First-principles data

rhombohedral MoVTi6C4 (R3m, rhombohedral) by r2SCAN meta-GGA -> formation energy -0.7 eV atom⁻¹
tetragonal AlNb2Hf (P4/mmm, tetragonal) by HSE06 hybrid DFT (remark: without LO-TO splitting) -> maximum zone-center phonon frequency (no LO-TO splitting) 321 cm-1